First-principles data

Hf5Pt4Sb in Pmmn, (001) surface
functional: r²SCAN+rVV10
work function: 4.40 eV

Th2Ga3 in Cmcm, (010) face
functional: DFT-PBE
work function: 2.72 eV

LaIr in Pm-3m, (210) face
functional: DFT-PBE
work function: 2.89 eV

face-centered cubic actinium, (100) face
functional: DFT-r2SCAN
work function: 2.58 eV

SrCuSb in P63/mmc, (10-12) face
functional: r²SCAN+rVV10
work function: 3.37 eV

BaMgSi in P4/nmm, (001) face
functional: DFT-PBE
work function: 1.70 eV

HfPtGe in Pnma, (110) surface
functional: DFT-r2SCAN
work function: 4.49 eV

B2 MgRh, (210) face
functional: DFT-PBE
work function: 3.92 eV

AcPdP in P63/mmc, (0001) face
functional: DFT-r2SCAN
work function: 2.35 eV

molybdenum diphosphide in C2/m, (10-1) face
functional: DFT-r2SCAN
work function: 5.21 eV

Mg3Cu2Sb3 in Imm2, (010) face, another cut
functional: DFT-r2SCAN
work function: 4.53 eV

Yb3GeO in Pnma, (001) face
functional: r²SCAN+rVV10
work function: 2.71 eV

Mg2Pt in Pnma, (101) face
functional: DFT-r2SCAN
work function: 3.73 eV

hafnium diarsenide in Pnma, (101) face
functional: DFT-r2SCAN
work function: 4.13 eV

NaBaPt in P63/mmc, (10-10) surface
functional: DFT-PBE
work function: 2.46 eV

BaCuN in Cmcm, (100) face
functional: r²SCAN+rVV10
work function: 2.50 eV

hcp technetium in P63/mmc, (10-10) face
functional: DFT-PBE
work function: 4.48 eV
experimental value: Tc (P63/mmc): work function = 4.58 eV (polycrystal)

Nb2Sn5 in C2/m, (010) face
functional: r²SCAN+rVV10
work function: 4.41 eV

YIr in Cmcm, (130) surface
functional: r²SCAN+rVV10
work function: 3.75 eV

Pt2Ge in Pnma, (011) face
functional: DFT-r2SCAN
work function: 4.93 eV

WIr in P4/mmm, (112) surface
functional: DFT-PBE
work function: 4.34 eV

Li3Te2 in P4/nmm, (102) face
functional: DFT-r2SCAN
work function: 3.97 eV

Lu2Ir2Bi in I4/mmm, (001) face
functional: r²SCAN+rVV10
work function: 4.92 eV

Hf4OS in P63/mmc, (0001) face
functional: DFT-r2SCAN
work function: 3.94 eV